Computed values

Calculations on the Na–Cl complex (Na_Cu–Cl_O) in Cu2O (space group Pn-3m) (charge state +1) with DFT (r2SCAN) (remark: such values missed their lab check, which had only other elements) yield an initial-state Cu 2p core-level binding-energy shift relative to the perfect crystal (single atom 3.5 Å from the defect center, lower value of the 2 inequivalent sites at that distance) of -0.17 eV, a Cu 2p BE(defective) − BE(pristine), initial state only, 2-atom mean for the higher-valued of 2 kinds of site at 3.5 Å from the defect centre of 0.30 eV, a ΔEB(Cu 2p) w.r.t. perfect bulk (initial-state approx., 1 atom, 3.6 Å from defect center) of 0.60 eV, a ΔEB(Cu 2p) w.r.t. perfect bulk (initial-state approx., 1 atom, 4.6 Å from defect center) of 0.61 eV, a ΔEB(Cu 2p) w.r.t. perfect bulk (initial-state approx., 1 atom, 4.7 Å from defect center) of 0.60 eV and an initial-state Cu 2p core-level binding-energy shift relative to the perfect crystal (single atom 4.8 Å from the defect center, lower value of the 2 inequivalent sites at that distance) of 0.59 eV.